compound & system & functional & remark & result \\
\hline
amorphous Ga2O3 & Ga atom (neighbours O at 1.83, 1.84 and 1.87 Å; H at 1.57 Å; nearest metal Ga at 2.87 Å; 1.57 Å from the defect) at interstitial H (charge -1; as H on metal; nearest metals Ga at 1.6 Å, Ga at 1.9 Å, Ga at 2.8 Å, Ga at 2.9 Å and Ga at 2.9 Å) & LAK ΔSCF on r²SCAN geometries & not checked against measurements; a learned potential made the glass; usually not the lowest form at this charge; without the cell's charged background, about 0.2 eV higher per unit of positive charge & core-level Ga 2p binding-energy shift (relative to its element's mean in the defect-free film) -0.10 eV \\
amorphous InGaZnO4 (cooled at 3 K/ps) & Ga atom (neighbours O at 1.87, 1.89 and 1.91 Å; H at 1.56 Å; nearest metal In at 2.91 Å; 1.53 Å from the defect) at an O vacancy holding one H (charge +1; as H on metal; the missing O was bonded to 1 Ga and 2 Zn; nearest metals Ga at 1.5 Å, Zn at 2.0 Å, Zn at 2.6 Å, Ga at 2.9 Å and Ga at 2.9 Å) & LAK ΔSCF on r²SCAN geometries & not checked against measurements; a learned potential made the glass; includes a lasting rearrangement of the glass; without the cell's charged background, about 0.2 eV higher per unit of positive charge & core-level Ga 2p binding-energy shift (relative to its element's mean in the defect-free film) 0.05 eV \\
amorphous In-Ga-Zn oxide (In:Ga:Zn = 2:3:1) & Ga atom (neighbours O at 1.89, 1.90, 1.90 and 2.00 Å; H at 1.69 Å; nearest metal Ga at 2.87 Å; 1.69 Å from the defect) at an O vacancy holding one H (charge -1; as H on metal; the missing O was bonded to 1 In and 2 Ga; nearest metals Ga at 2.0 Å, In at 2.1 Å, Ga at 2.2 Å, Ga at 2.6 Å and Ga at 3.4 Å) & r²SCAN ΔSCF & not checked against measurements; a learned potential made the glass; it may ionize in a larger cell; metals trap two of the electrons, and in HSE06 such forms are almost never as stable as charge +1; without the cell's charged background, about 0.2 eV higher per unit of positive charge & core-level Ga 2p binding-energy shift (relative to its element's mean in the defect-free film) -0.19 eV \\
GaN & F interstitial complexed with an As dopant on a N site, charge -1, atom: Ga with 1 F at 1.87 Å, 3 N at 2.00 to 2.02 Å and 1 As at 2.24 Å, 1.9 Å from the defect & PBEsol ΔSCF on r²SCAN geometries & such values missed their lab check, which had only other elements & core-level Ga 2p binding-energy shift (relative to the perfect crystal) -0.73 eV \\
SiO2 on the polar faces of GaN & Ga atom (bonded to 4 N at 1.94 to 1.97 Å; 3.4 Å from the defect's centre; 3.9 Å into the GaN from the interface at the N face (000-1) of GaN) at interstitial H (charge +1; 5.2 Å into the GaN from the interface at the N face (000-1) of GaN) in a stack & PBEsol ΔSCF on HSE06 geometries & atoms' shifts narrowly missed their lab check; one small model of the interface & core-level Ga 2p binding-energy shift (relative to the mean line inside the GaN without the defect) 0.40 eV; initial-state part of the Ga 2p shift (relative to the mean line inside the GaN without the defect) 0.39 eV; final-state (screening) part of the Ga 2p shift (relative to the mean line inside the GaN without the defect) 0.01 eV \\
amorphous In-Ga-Zn oxide (In:Ga:Zn = 1:4:1) & Ga atom (neighbours O at 1.83, 1.86 and 1.92 Å; H at 1.55 Å; nearest metal Zn at 2.95 Å; 1.55 Å from the defect) at interstitial H (charge -1; as H on metal; nearest metals Ga at 1.6 Å, Ga at 2.9 Å, Ga at 3.1 Å, In at 3.2 Å and In at 3.2 Å) & LAK ΔSCF on r²SCAN geometries & not checked against measurements; a learned potential made the glass; usually not the lowest form at this charge; includes a lasting rearrangement of the glass; without the cell's charged background, about 0.2 eV higher per unit of positive charge & core-level Ga 2p binding-energy shift (relative to its element's mean in the defect-free film) -0.43 eV \\
amorphous Ga-Zn oxide (Ga:Zn = 5:1) & Ga atom (neighbours O at 1.88, 1.91, 2.04 and 2.07 Å; H at 1.59 Å; nearest metal Ga at 2.90 Å; 1.58 Å from the defect) at an O vacancy holding one H (charge -1; as H on metal; the missing O was bonded to 3 Ga; nearest metals Ga at 1.5 Å, Ga at 1.7 Å, Ga at 1.9 Å, Ga at 3.3 Å and Ga at 3.5 Å) & LAK ΔSCF on r²SCAN geometries & not checked against measurements; a learned potential made the glass; metals trap two of the electrons, and in HSE06 such forms are almost never as stable as charge +1; without the cell's charged background, about 0.2 eV higher per unit of positive charge & core-level Ga 2p binding-energy shift (relative to its element's mean in the defect-free film) -0.31 eV \\
In-Ga-O in the amorphous phase (In:Ga at. ratio 3:1) & metal with a share of the trapped electrons at an O vacancy (charge 0) & HSE06 ΔSCF on r²SCAN geometries & not checked against measurements; a learned potential made the glass; some sites may ionize in a larger cell & core-level Ga 2p binding-energy shift (relative to its element's mean in the defect-free film, mean over 9 sites where that is Ga) -0.48 eV; core-level Ga 2p binding-energy shift (relative to its element's mean in the defect-free film, lowest of 9 sites where that is Ga) -0.95 eV; core-level Ga 2p binding-energy shift (relative to its element's mean in the defect-free film, highest of 9 sites where that is Ga) -0.15 eV; scatter (1σ) of the core-level Ga 2p binding-energy shift (over 9 sites where that is Ga) 0.24 eV \\
amorphous In-Ga oxide (In:Ga = 1:1) & Ga atom (with a share of the trapped electrons; neighbours O at 1.88, 1.88 and 1.94 Å; nearest metal Ga at 2.58 Å; 1.59 Å from the defect) at an O vacancy (charge 0; the missing O was bonded to 1 In and 2 Ga; nearest metals Ga at 1.5 Å, Ga at 1.6 Å, In at 2.3 Å, In at 3.5 Å and Ga at 3.6 Å) & HSE06 ΔSCF on r²SCAN geometries & not checked against measurements; a learned potential made the glass; includes a lasting rearrangement of the glass & core-level Ga 2p binding-energy shift (relative to its element's mean in the defect-free film) -0.23 eV \\